First-principles data

Cu1 Ni2 Zn1 in C2/m, using the Ir₂CuZn cell parameters by DFT (r2SCAN) => lowest optical phonon at the zone centre (negative if imaginary) 104.5 cm⁻¹
Hf3TaO in Pm-3m, +4.5% uniaxial strain along [110], other dimensions held by PET-OMat-S (machine-learned potential) => energy relative to the unstrained cell 26.32 meV/atom, uniaxial stress, positive in tension 10.26 GPa
NaAu2Cl3 in I4/mmm, on the lattice of NaAg2Cl3 by DFT (r2SCAN) => density of states within about 0.2 eV of the Fermi level 0.138 states/eV per atom
Be1 S4 Zn3 in Amm2 by DFT (r2SCAN) => lowest optical phonon at the zone centre (negative if imaginary) 77.32 cm⁻¹, mean electronic relative permittivity 5.305, long-wavelength refractive index (mean over directions) 2.303
ordered ZrSi₀.₅Ge₀.₅O₄ in I-4m2 by ωB97X => calculated band gap 11.81 eV
GaAlPN in Pmm2 by DFT (PBEsol) => volume 15.1 Å³/atom
Ni2 O6 Sb1 Sc1 in R3 by hybrid DFT (HSE06) (remark: not the ground state) => calculated band gap 4.24 eV
Be1 Os1 Sn1 in I4mm by N12 => bulk modulus 181 GPa
ordered Sr₀.₂₅Ba₀.₇₅S in R-3m by DFT-LDA => calculated smallest direct gap 2.230 eV
Ge1 Pt1 Ti1 in P6₃/mmc by hybrid DFT (HSE06) => calculated band gap 0.00 eV
Cu3 Hf3 In1 Mg3 Zn2 in Imm2 by DFT (r2SCAN) => formation energy -0.13 eV/atom
Sr8RuIr3 in Pm-3m by LAK (remark: doubtful: it includes the strain energy of another functional's geometry) => energy of mixing from Sr2Ir and Sr2Ru in the Fm-3m structure -4.731 meV/atom